Computed values

| Crystal | Space group | Method | net spin moment [μB per atom] |
|---|---|---|---|
| Zn3Al4Cr2O12 | No. 12 | r2SCAN+U | 0.00 |
| Rb3U2PuTe6 | No. 12 | r2SCAN+rVV10 | 0.00 |
| Ra2CeAmO6 | No. 225 | r2SCAN | 0.00 |
| CrSnIrO6 | P42nm | r2SCAN+U | 0.11 |
| C10H18Cu3N4O16P4 | No. 2 | r2SCAN+rVV10 | 0.02 |
| NaEuTl2 | Fm-3m | r2SCAN | 0.00 |
| TlAg3MnSe4 | P-43m | r2SCAN+rVV10 | 0.33 |
| Li2PaCoH8 | No. 10 | r2SCAN | 0.17 |
| CoPdPt14 | Amm2 | r2SCAN | 0.00 |
| Na2Ag2US4 | No. 12 | r2SCAN | 0.22 |
| Zr3Co8Al | No. 160 | r2SCAN | 0.76 |
| LaY2Mg3 | No. 123 | r2SCAN | 0.01 |
| Sc4MnRh5 | No. 123 | r2SCAN | 0.46 |
| Mn(VO)2(PO4)2·4H2O | No. 87 | r2SCAN+U | 0.00 |
| AmAsO4 | I41/a | r2SCAN | 0.00 |
| Cs2LiNiI6 | P-3m1 | r2SCAN+U+rVV10 | 0.00 |
| RhCl4F6 | No. 14 | r2SCAN+rVV10 | 0.00 |
| ZrNb2Ru3 | No. 65 | r2SCAN | 0.14 |
| KAgYBr6 | No. 5 | r2SCAN+rVV10 | 0.00 |
| TiMn4Pt15 | No. 123 | r2SCAN | 0.93 |
| MgCo3MnO8 | C2 | r2SCAN+U | 0.00 |
| Np(BF4)3 | No. 176 | r2SCAN+U | 0.25 |
| Sr2CePaAs4 | No. 10 | r2SCAN+rVV10 | 0.12 |
| Li3Cr2TiSe6 | No. 12 | r2SCAN | 0.58 |
| K2RuBr4Cl2 | No. 12 | r2SCAN+rVV10 | 0.00 |
| BiCr2IrO8 | No. 65 | r2SCAN+U | 0.33 |
| YFeCuGe2 | No. 119 | r2SCAN | 0.00 |
| Mn5Sb4 | No. 187 | r2SCAN | 2.02 |
| ZrTi2PdO | No. 140 | r2SCAN | 0.00 |
| CeNi5Sn | No. 194 | r2SCAN | 0.00 |
| CePuH2Cl4 | P-6m2 | r2SCAN+rVV10 | 0.00 |
| WMn2 | No. 194 | r2SCAN | 0.00 |